1. SrCa4Bi2O2 (Pmm2, no. 25): DFT-HSE06 calculated E_gap 1.2 eV
2. TbAgTe2 (P-421m, no. 113): MACE-MPA-0 (machine-learned potential) (remark: not the ground state) volume per atom 30 Å3/atom
3. Cs2InCl5 (I4mm, no. 107), neutral missing Cs atom, vs. pure elements, 32 atoms/cell: DFT-PBEsol E_form 5.5 eV
4. orthorhombic YFeO3(100), t_film = 5.5 Å: vdW-DF workfunction 4.1 eV
5. VPt3S4Se4, In at the Pt position (next to 3 S and 3 Se) in a sheet, on 1 of 9 sublattice sites: DFT-PBEsol total magnetization of the cell 1.961 μ_B, maximum site-projected spin moment 0.792 μ_B
6. CdZn4SeTe4(100) (Imm2, no. 44), t_film = 4.3 Å: rev-vdW-DF2 ionization energy 5.5 eV
7. NaBaHgBi (F-43m), neutral Ba interstitial, 32-atom cell: DFT-r2SCAN displacement d_max of the most displaced host atom 3.438 Å
8. Ir6Al2B(111) (Fm-3m, no. 225), t_film = 9.1 Å: r2SCAN+rVV10 workfunction 5.5 eV